DFT results

Within HSE06 ΔSCF on r2SCAN geometries, an O atom (neighbours Zn at 1.92 Å (which has 3 O), Zn at 2.07 Å (5 O), In at 2.15 Å (5 O), In at 2.18 Å (4 O); 2.98 Å from the defect) at interstitial H (charge -1; as H on metal; nearest metals In at 1.7 Å, Ga at 3.1 Å, Ga at 3.5 Å, Zn at 3.7 Å and Ga at 3.7 Å) in reduced-density amorphous InGaZnO$_{4}$ (ρ = 5.24 g cm⁻³) (remark: not checked against measurements; a learned potential made the glass; usually not the lowest form at this charge; without the cell's charged background, about 0.2 eV higher per unit of positive charge) is found to have a ΔBE(O 1s) relative to the O mean in the defect-free film of 0.26 eV.